Simulation summary

## MoZrSi2 (Pmmm, #47)
DFT-PBE results
heat of formation: -0.27 eV/atom

## HfSi5N8 (I-4, #82)
rev-vdW-DF2 results
remark: doubtful: it includes the strain energy of another functional's geometry
heat of formation: -1.12 eV/atom